DFT results

Crystal  Space group  System  Functional  Remark  Result
tetragonal Zr2GaSb3  #115  -  HSE06  without LO-TO splitting  ω_max(Γ) 205 cm⁻¹
Ta3HfC4  Pmmm  -  WC  -  average DOS within approximately ±0.2 eV of the Fermi level 0.314 states/eV per atom
trigonal MgGa2SnO6  #164  -  r2SCAN+D3(BJ)  -  formation energy per atom -2.13 eV atom⁻¹
Co3PdGeSi3  R3  -  r2SCAN+rVV10  -  V/N 11.7 Å3/atom
Al2Ga3BP6  Pmm2  -  GFN1-xTB (tight binding)  -  V/N 20.3 Å3/atom
trigonal SrAlSi2  #164  -  MS2  doubtful  average DOS within approximately ±0.2 eV of the Fermi level 0.164 states/eV per atom
orthorhombic Ba3BrCl5  #38  -  optB88-vdW  -  hole effective mass mh* harmonically averaged over directions 2.564 m0; enthalpy of mixing ΔH_mix from the P-62m end members BaBr2 and BaCl2 20.14 meV per atom
trigonal InGa2Al3Sb6  #156  -2% biaxial strain parallel to (11-20)  HSE06  -  V/N 29.3 Å3/atom
Mg6CuGa2  P-62m  -  r²SCAN  -  calculated band gap Eg 0.00 eV
tetragonal beryllium sulfide (BeS)  #129  -  PET-MAD-S 1.6+D3(BJ) (machine-learned potential)  -  lattice thermal conductivity at 300 K, averaged over x, y and z 49.08 W/mK; lattice thermal conductivity perpendicular to the c axis at 300 K 73.01 W/mK; κL along the c axis at 300 K 1.212 W/mK; orientation-averaged phonon thermal conductivity at 300 K for isotopically pure material 50.21 W/mK
trigonal ordered Cd0.75Mg0.25Se0.75Te0.25  #156  -  PET-MAD-S 1.6 (machine-learned potential)  -  wavenumber of the lowest-lying optical phonon at the Brillouin zone centre (negative if imaginary) 23.58 cm⁻¹; lattice thermal conductivity at 300 K, averaged over x, y and z 5.379 W/mK; lattice thermal conductivity perpendicular to the c axis at 300 K 5.850 W/mK; κL along the c axis at 300 K 4.436 W/mK; orientation-averaged phonon thermal conductivity at 300 K for isotopically pure material 5.496 W/mK
monoclinic TiAlRu2  #12  -  GGA-PBEsol  -  average DOS within approximately ±0.4 eV of the Fermi level 0.624 states/eV per atom; maximum zone-centre vibrational frequency of the computational cell 350.2 cm⁻¹
tetragonal NiAgIn4  #123  at 6 GPa  HISS  -  calculated band gap Eg 0.00 eV
trigonal ordered InP0.5As0.5  #156  +2.4% biaxial strain parallel to (0001)  HSEsol  -  calculated minimum vertical band gap 0.594 eV
rhombohedral silver indium selenide (AgInSe2)  #166  uniaxial strain ε = -1.5% along [1-100]  r²SCAN  -  wavenumber of the lowest-lying optical phonon at the Brillouin zone centre (negative if imaginary) 29.42 cm⁻¹
ZrPtNiZn  Imm2  -  PBEsol+DMFT  -  largest screened d-shell local moment in the paramagnetic phase 0.117 μB; maximum short-time (τ = 0) d-shell moment 1.001 μB; ratio of the quasiparticle effective mass to the band mass 1.206